{"formula": "Ru2NiSn", "sg": "P4/mmm", "xc": "r2SCAN meta-GGA", "DOS within ~0.2 eV of E_F [states/eV per atom]": 0.691, "average electron speed at the Fermi level [10⁵ m/s]": 3.477, "G_Hill [GPa]": 111.6, "E_Hill [GPa]": 288.0, "C11 [GPa]": 413.8, "C12 [GPa]": 79.83}
{"formula": "Mn2FePb", "sg": "P4/mmm", "xc": "rMS-RPBEl", "DOS within ~0.2 eV of E_F [states/eV per atom]": 0.688, "average electron speed at the Fermi level [10⁵ m/s]": 3.269, "spin polarization around the Fermi energy [%]": -23.36, "largest local magnetic moment (spin contribution) [μ_B]": 3.523}
{"formula": "Ba2AuAg3Ge4", "sg": "P-4m2", "case": "keeping the Ba2AuAg3Sn4 lattice", "xc": "BEEF-vdW", "DOS within ~0.2 eV of E_F [states/eV per atom]": 0.572}
{"formula": "Mn3Ir", "sg": "I4/mmm", "observed": "Mn3Ir (L12 (AuCu3 type), Pm-3m): ordered moment = 2.6 μB (for Mn)", "xc": "r2SCAN meta-GGA", "remark": "doubtful", "DOS within ~0.2 eV of E_F [states/eV per atom]": 0.638, "spin polarization around the Fermi energy [%]": 26.22, "largest local magnetic moment (spin contribution) [μ_B]": 3.006}
{"formula": "Au2GaSn2", "sg": "Cmc21", "case": "+2.4% uniaxial strain along [010]", "xc": "HSE06 hybrid DFT", "DOS within ~0.2 eV of E_F [states/eV per atom]": 0.217, "strain energy per atom [meV per atom]": 3.222, "σ_uniaxial (tensile > 0) [GPa]": 1.790}
{"formula": "CrPt2Sn", "sg": "Fm-3m", "xc": "PBEsol+SOC", "remark": "not the ground state", "DOS within ~0.2 eV of E_F [states/eV per atom]": 0.643, "largest local magnetic moment (spin contribution) [μ_B]": 3.212, "largest magnitude of the atomic orbital moment μ_L [μ_B]": 0.037}
{"formula": "CoAl3", "sg": "P6_3/mmc", "case": "under uniaxial strain of +2.25% in the [0001] direction, other dimensions fixed", "xc": "HSE06 hybrid DFT", "DOS within ~0.2 eV of E_F [states/eV per atom]": 0.145, "strain energy per atom [meV per atom]": 6.339, "σ_uniaxial (tensile > 0) [GPa]": 6.436}
{"formula": "Rh3Pt2Ni", "sg": "P3m1", "xc": "DFT-LDA", "remark": "not the ground state", "DOS within ~0.2 eV of E_F [states/eV per atom]": 1.994, "spin polarization around the Fermi energy [%]": -4.88, "largest local magnetic moment (spin contribution) [μ_B]": 0.670}
{"formula": "TaV2Si6", "sg": "C222", "case": "external pressure of 7.5 GPa", "xc": "LDA+SOC", "DOS within ~0.2 eV of E_F [states/eV per atom]": 0.475}
{"formula": "Cu6AlSn", "sg": "P-6m2", "xc": "r2SCAN meta-GGA", "DOS within ~0.2 eV of E_F [states/eV per atom]": 0.299}
{"formula": "YScAl6", "sg": "P4/mmm", "xc": "DFT (PBEsol)", "DOS within ~0.2 eV of E_F [states/eV per atom]": 0.316}
{"formula": "HfPt2", "sg": "I4/mmm", "xc": "r2SCAN meta-GGA", "DOS within ~0.2 eV of E_F [states/eV per atom]": 0.501, "average electron speed at the Fermi level [10⁵ m/s]": 4.675}
{"formula": "Ag2TcFCl5", "sg": "I4mm", "case": "keeping the K2TcFCl5 lattice", "xc": "DFT (PBEsol)", "DOS within ~0.2 eV of E_F [states/eV per atom]": 1.045}
{"formula": "AuCu2Ag", "sg": "P4/mmm", "xc": "HSE12s", "DOS within ~0.2 eV of E_F [states/eV per atom]": 0.221, "average electron speed at the Fermi level [10⁵ m/s]": 10.34, "G_Hill [GPa]": 29.67, "E_Hill [GPa]": 81.76, "C11 [GPa]": 150.2, "C12 [GPa]": 80.27}
{"formula": "MgZnPt6", "sg": "Fm-3m", "case": "-2.4% isotropic strain within the (111) plane", "xc": "BEEF-vdW", "DOS within ~0.2 eV of E_F [states/eV per atom]": 0.933, "strain energy per atom [meV per atom]": 20.15, "avg. in-plane stress (+ = tension) [GPa]": -9.218}
{"formula": "K2NiF4-type La2NiO4", "case": "+2% isotropic strain within the (001) plane", "observed": "unstrained La2NiO4 (phase not stated): ordered moment = 1.68 μB (for Ni, neutron diffraction)", "xc": "rVV10", "DOS within ~0.2 eV of E_F [states/eV per atom]": 0.197, "spin polarization around the Fermi energy [%]": -46.99, "largest local magnetic moment (spin contribution) [μ_B]": 1.212}
{"formula": "TaV2C2", "sg": "Immm", "case": "on the lattice of ZrV2C2", "xc": "r2SCAN-L", "DOS within ~0.2 eV of E_F [states/eV per atom]": 0.491}
{"formula": "Mg3HgAu2", "sg": "P4/mmm", "case": "keeping the Mg3IrAu2 lattice", "xc": "r2SCAN meta-GGA", "DOS within ~0.2 eV of E_F [states/eV per atom]": 0.238}
{"formula": "Ta3Nb4", "sg": "R3m", "xc": "DFT (PBEsol)", "DOS within ~0.2 eV of E_F [states/eV per atom]": 1.411}
{"formula": "TiNb2TaC4", "sg": "P2/m", "xc": "DFT (PBEsol)", "DOS within ~0.2 eV of E_F [states/eV per atom]": 0.332}
{"formula": "NaCl-type GaTe", "xc": "r2SCAN meta-GGA", "DOS within ~0.2 eV of E_F [states/eV per atom]": 0.393, "average electron speed at the Fermi level [10⁵ m/s]": 11.47}
{"formula": "HfTaSnTe6", "sg": "P3m1", "xc": "DFT-LDA", "DOS within ~0.2 eV of E_F [states/eV per atom]": 0.525}
{"formula": "hcp Al", "case": "shear strain of +5.4% between the [0001] and [11-20] directions", "xc": "r2SCAN meta-GGA", "DOS within ~0.2 eV of E_F [states/eV per atom]": 0.387, "average electron speed at the Fermi level [10⁵ m/s]": 14.80}
{"formula": "MoPtGa", "sg": "Cmmm", "case": "keeping the MoPtAl lattice", "xc": "HISS+SOC", "remark": "doubtful: it relaxed to a cell whose proportions differ from the given one's by over 8%", "DOS within ~0.2 eV of E_F [states/eV per atom]": 0.240}